formula  symmetry  case  theory  remark  E$_{vac}$ − E$_{VBM}$ [eV]
Zn4Se2TeS  I-42m  (100) surface, 8.5 Å film  GGA-PBEsol  -  4.7
Mg3 P2  Pn$\bar{3}$m, cubic  (111) face, film thickness 13.9 Å  PBE+D3  -  3.9
In2SeS  -  As substituting for Se in a sheet, 1 in 8  GGA-PBEsol  -  5.8
Ga3 Ge4 Te4 Tl1  Cm, monoclinic  nanosheet, thickness of 2 layers  PBE+D3(BJ)  doubtful  4.5